Computed values

Mg2Ga3 (P4/mbm) by DFT (r2SCAN) → Ga 4s orbital occupancy per atom 1.2, band center ε_4s − EF of occupied Ga states -6.57 eV, Ga 4p orbital occupancy per atom 2.7, band center ε_4p − EF of occupied Ga states -3.47 eV
K2ClF6 (C2/m) by DFT (r2SCAN) → K 3p orbital occupancy per atom 6.0, VBM-referenced center of mass of the occupied K 3p partial DOS -10.20 eV, Cl 3p orbital occupancy per atom 3.1, VBM-referenced center of mass of the occupied Cl 3p partial DOS -6.25 eV, F 2p orbital occupancy per atom 5.5, VBM-referenced center of mass of the occupied F 2p partial DOS -2.44 eV
K3GaO3 (C2/m) by DFT (r2SCAN) → K 3p orbital occupancy per atom 6.0, VBM-referenced center of mass of the occupied K 3p partial DOS -12.46 eV, Ga 4s orbital occupancy per atom 0.6, VBM-referenced center of mass of the occupied Ga 4s partial DOS -5.41 eV, Ga 4p orbital occupancy per atom 0.8, VBM-referenced center of mass of the occupied Ga 4p partial DOS -2.17 eV
Sc2NiRhAl4 (Amm2) by DFT (r2SCAN) → Sc 3d orbital occupancy per atom 1.8, band center ε_3d − EF of occupied Sc states -1.99 eV, Ni 3d orbital occupancy per atom 8.9, band center ε_3d − EF of occupied Ni states -2.19 eV, Rh 4d orbital occupancy per atom 8.5, band center ε_4d − EF of occupied Rh states -3.04 eV
Ca6Ag5Sb (Immm) by DFT (r2SCAN) → Ag 4d orbital occupancy per atom 9.9, band center ε_4d − EF of occupied Ag states -4.98 eV, Sb 5s orbital occupancy per atom 1.8, band center ε_5s − EF of occupied Sb states -9.54 eV, Sb 5p orbital occupancy per atom 4.9, band center ε_5p − EF of occupied Sb states -2.49 eV
KBa2Os3O12 (R-3m) by DFT (r2SCAN) → O 2p orbital occupancy per atom 4.8, band center ε_2p − EF of occupied O states -4.29 eV
MnCr3Te8 (R-3m) by r²SCAN+rVV10 → Mn 3d orbital occupancy per atom 5.5, band center ε_3d − EF of occupied Mn states -3.14 eV, Cr 3d orbital occupancy per atom 4.9, band center ε_3d − EF of occupied Cr states -1.85 eV, Te 5s orbital occupancy per atom 1.9, band center ε_5s − EF of occupied Te states -10.90 eV
La2RuSe (P4mm) by r²SCAN+rVV10 → Se 4p orbital occupancy per atom 4.6, band center ε_4p − EF of occupied Se states -3.72 eV
CoCrTe2 (P21/c) by r²SCAN+rVV10 → Te 5p orbital occupancy per atom 4.4, band center ε_5p − EF of occupied Te states -3.20 eV
Y2PSe (I41/amd) by DFT (r2SCAN) → Y 4d orbital occupancy per atom 2.1, P 3p orbital occupancy per atom 4.0, band center ε_3p − EF of occupied P states -3.36 eV, Se 4p orbital occupancy per atom 4.6, band center ε_4p − EF of occupied Se states -4.99 eV
TlHgI (P4/nmm) by r²SCAN+rVV10 → Tl 6s orbital occupancy per atom 2.0, VBM-referenced center of mass of the occupied Tl 6s partial DOS -4.91 eV, Tl 6p orbital occupancy per atom 1.2, Hg 5d orbital occupancy per atom 10, VBM-referenced center of mass of the occupied Hg 5d partial DOS -6.22 eV, I 5p orbital occupancy per atom 5.2
Rh6Ge2Si (P-62m) by DFT (r2SCAN) → Rh 4d orbital occupancy per atom 8.4, band center ε_4d − EF of occupied Rh states -2.68 eV, Ge 4s orbital occupancy per atom 1.3, band center ε_4s − EF of occupied Ge states -9.77 eV, Ge 4p orbital occupancy per atom 2.6, band center ε_4p − EF of occupied Ge states -4.35 eV
SrRh2GaSi (P4/nmm) by DFT (r2SCAN) → Si 3p orbital occupancy per atom 2.9, band center ε_3p − EF of occupied Si states -3.70 eV
Ta2GaB (P63/mmc) by DFT (r2SCAN) → B 2p orbital occupancy per atom 2.5, band center ε_2p − EF of occupied B states -3.36 eV
HfZr2Ni4Ge4 (Immm) by DFT (r2SCAN) → Ge 4s orbital occupancy per atom 1.3, band center ε_4s − EF of occupied Ge states -9.74 eV, Ge 4p orbital occupancy per atom 3.2, band center ε_4p − EF of occupied Ge states -3.87 eV
C21H21ClO3Sn (R3) by r²SCAN+rVV10 → Sn 5s orbital occupancy per atom 1.1, VBM-referenced center of mass of the occupied Sn 5s partial DOS -7.28 eV, Sn 5p orbital occupancy per atom 1.5, VBM-referenced center of mass of the occupied Sn 5p partial DOS -2.74 eV, H 1s orbital occupancy per atom 0.7, VBM-referenced center of mass of the occupied H 1s partial DOS -5.26 eV
LaRhSn (P-62m) by DFT (r2SCAN) → Sn 5s orbital occupancy per atom 1.3, band center ε_5s − EF of occupied Sn states -7.50 eV, Sn 5p orbital occupancy per atom 2.7, band center ε_5p − EF of occupied Sn states -2.59 eV
TaPd4Cu3 (I4/mmm) by DFT (r2SCAN) → Ta 5d orbital occupancy per atom 3.7, band center ε_5d − EF of occupied Ta states -3.64 eV, Pd 4d orbital occupancy per atom 9.3, band center ε_4d − EF of occupied Pd states -3.57 eV, Cu 3d orbital occupancy per atom 9.8, band center ε_3d − EF of occupied Cu states -2.54 eV
Tl2SnCl2F4 (C2/m) by r²SCAN+rVV10 → Sn 5p orbital occupancy per atom 0.8, VBM-referenced center of mass of the occupied Sn 5p partial DOS -4.26 eV, Cl 3p orbital occupancy per atom 5.4, VBM-referenced center of mass of the occupied Cl 3p partial DOS -1.86 eV, F 2p orbital occupancy per atom 5.6, VBM-referenced center of mass of the occupied F 2p partial DOS -3.08 eV
Sr2NiRh3 (R-3m) by DFT (r2SCAN) → Ni 3d orbital occupancy per atom 8.9, band center ε_3d − EF of occupied Ni states -1.53 eV, Rh 4d orbital occupancy per atom 8.6, band center ε_4d − EF of occupied Rh states -1.93 eV
ScCuIn5 (P4/mmm) by DFT (r2SCAN) → In 5p orbital occupancy per atom 2.1, band center ε_5p − EF of occupied In states -3.65 eV
Fr2Tl3Cl5 (C2/m) by r²SCAN+rVV10 → Tl 6s orbital occupancy per atom 1.9, VBM-referenced center of mass of the occupied Tl 6s partial DOS -3.32 eV, Tl 6p orbital occupancy per atom 0.8, Cl 3p orbital occupancy per atom 5.6, VBM-referenced center of mass of the occupied Cl 3p partial DOS -1.66 eV
Fr2LiRh3F12 (R-3m) by DFT (r2SCAN) → Rh 4d orbital occupancy per atom 7.1, VBM-referenced center of mass of the occupied Rh 4d partial DOS -2.06 eV, F 2p orbital occupancy per atom 5.6, VBM-referenced center of mass of the occupied F 2p partial DOS -4.35 eV
magnetoplumbite-type lead hexaaluminate by DFT (r2SCAN) → O 2p orbital occupancy per atom 5.2, VBM-referenced center of mass of the occupied O 2p partial DOS -3.25 eV
BaMg2Ir2 (I4/mmm) by DFT (r2SCAN) → Ba 5p orbital occupancy per atom 6.0, band center ε_5p − EF of occupied Ba states -12.83 eV, Ir 5d orbital occupancy per atom 8.6, band center ε_5d − EF of occupied Ir states -1.87 eV
C13H17NO3 (P-1) by r²SCAN+rVV10 → N 2p orbital occupancy per atom 3.7, VBM-referenced center of mass of the occupied N 2p partial DOS -5.56 eV
VRe2O9 (Cmc21) by r²SCAN+U+rVV10 → V 3d orbital occupancy per atom 3.0, VBM-referenced center of mass of the occupied V 3d partial DOS -3.05 eV, Re 5d orbital occupancy per atom 3.8, VBM-referenced center of mass of the occupied Re 5d partial DOS -6.15 eV, O 2p orbital occupancy per atom 4.7, VBM-referenced center of mass of the occupied O 2p partial DOS -3.88 eV
NaAsS2 (P21/c) by DFT (r2SCAN) → As 4s orbital occupancy per atom 1.8, VBM-referenced center of mass of the occupied As 4s partial DOS -10.15 eV, As 4p orbital occupancy per atom 2.8, S 3p orbital occupancy per atom 4.7, VBM-referenced center of mass of the occupied S 3p partial DOS -2.05 eV
Tl2PbHgBr6 (R3) by r²SCAN+rVV10 → Hg 5d orbital occupancy per atom 10, VBM-referenced center of mass of the occupied Hg 5d partial DOS -6.00 eV, Br 4p orbital occupancy per atom 5.4, VBM-referenced center of mass of the occupied Br 4p partial DOS -1.79 eV
Pd4AuSb (C2/m) by DFT (r2SCAN) → Pd 4d orbital occupancy per atom 9.4, band center ε_4d − EF of occupied Pd states -2.67 eV, Au 5d orbital occupancy per atom 9.7, band center ε_5d − EF of occupied Au states -4.52 eV, Sb 5s orbital occupancy per atom 1.6, band center ε_5s − EF of occupied Sb states -10.16 eV
Hf6NbBi2 (P-62m) by DFT (r2SCAN) → Bi 6p orbital occupancy per atom 3.6, band center ε_6p − EF of occupied Bi states -3.81 eV
NaTlPuBr6 (P-31c) by r²SCAN+U → Br 4p orbital occupancy per atom 5.3, VBM-referenced center of mass of the occupied Br 4p partial DOS -1.67 eV